Sb2TlZn2 in I4cm, no. 108 was studied in r2SCAN+rVV10, where its E_f equals -0.02 eV per atom. Within r²SCAN, La2Zn4ThO4S5 in P-4m2 is found to have an E_f of -2.34 eV per atom. Within r²SCAN, ordered Mg0.25Zn0.75O in Pmn2_1, no. 31 is found to have a shear modulus G of 44 GPa and a Young's modulus of elasticity of 119 GPa. Mg4NbRh4Zn in Cmmm, no. 65 was studied in r²SCAN, where its E_f equals -0.51 eV per atom. Zr5Ge4 in Pnma was studied in r²SCAN, where its magnetization M equals 0.00 μB/atom. HfSe2Si10Zr7 in Amm2, no. 38 was studied in r²SCAN, where its particle elongation (Gibbs–Wulff construction) equals 1.14, its Wulff shape flatness equals 5.11, its fraction of the Wulff shape covered by the predominant {hkl} family equals 72 %, its weighted surface energy of the Wulff shape equals 0.63 J/m2, its E_f of a 5 nm nanoparticle equals -0.792 eV per atom and its Wulff shape sphericity Ψ equals 0.60. Within HSE, CdO2Rb2 in P-62m, no. 189 is found to have a calculated Eg (direct) of 0.41 eV. a Fe2Ga(0001) slab in P6_222, no. 180 (slab: large) was studied in RPBE, where its energy of oxygen adsorption with the revised Perdew–Burke–Ernzerhof (RPBE) functional equals -0.05 eV.